| Formula | Space group | Case | Theory | Electron affinity χ [eV] |
|---|---|---|---|---|
| (010)-oriented K₂Ag₂GeSe₄ surface | Fddd | 13.7-Å-thick slab | PBEsol+D3(BJ) | 3.76 |
| SrNiH6 | R-3m | (11-20) surface, 11.6 Å film | BEEF-vdW | 3.95 |